Calculated properties

B/Ti5Si3(0001) (Si–Ti-terminated surface), B coverage 2.1 atoms/nm², lowest-energy site
functional: rev-vdW-DF2
smallest of the three boron vibration frequencies in the rigid-lattice approximation: 400 cm⁻¹
vibrational wavenumber of B in the frozen host (intermediate mode of three): 473 cm⁻¹
B vib. freq. (fixed host, max. of 3 modes): 609 cm⁻¹

subsurface B interstitial in RuAl(110) (Al/Ru termination), 1.3 B atoms/nm², lowest-energy site 2.15–4.3 Å below the surface
functional: rev-vdW-DF2
smallest of the three boron vibration frequencies in the rigid-lattice approximation: 584 cm⁻¹
vibrational wavenumber of B in the frozen host (intermediate mode of three): 590 cm⁻¹
B vib. freq. (fixed host, max. of 3 modes): 850 cm⁻¹